DFT results

LDA (VWN) gives a (1 1 0) slab of L10 PtV (5.7 Å thin film) (remark: doubtful: it includes the strain energy of another functional's geometry) a surface energy σ of 3.1 J m-2.